Computed values

W2Mo2Te3Se5, sheet by PET-OMat-S (machine-learned potential) -> mixing energy relative to isostructural WMoTe4 and WMoSe4 sheets -28.93 meV per atom
MoSe3TeW, sheet by PET-MAD-S 1.6 (machine-learned potential) -> mixing energy relative to isostructural WMoTe4 and WMoSe4 sheets 13.02 meV per atom